crystal; space group; method; calculated band-gap energy [eV]
Ge1 N1 Na1 O1; R3m, #160; DFT-LDA; 0.21